Calculated properties

1. Al₂B₃N₅ (I4̄m2), under biaxial strain of +1% in the (100) plane: HSE06 calculated band gap 3.73 eV
2. SrBiAsO6 (P312): HSE06 calculated band gap 3.23 eV
3. KNaLiAlH6 (F-43m): HSE06 calculated band gap 3.58 eV
4. BaCdAu2Zn (F222): HSE06 calculated band gap 0.00 eV
5. PdTeO3 (P21/m), -1% biaxial strain in the (001) plane: evGW0@r²SCAN calculated band gap 1.81 eV
6. AuInTe2 (R3m): HSE06 calculated band gap 0.00 eV
7. TiZrNa₂RbCsO₆ (Amm2): HLE16 calculated band gap 3.64 eV
8. YLaCd₄ (F4̄3m): HSE06 calculated band gap 0.00 eV
9. MgGa4 (I4/m): BLYP calculated band gap 0.00 eV
10. InPdRuLi (F4̄3m): HISS+SOC calculated band gap 0.00 eV
11. Sr₄BaN₂Te₂ (C2/m): HSE06 calculated band gap 1.54 eV
12. In₂AsN (P4/mmm), under 6 GPa: r²SCAN+SOC calculated band gap 0.00 eV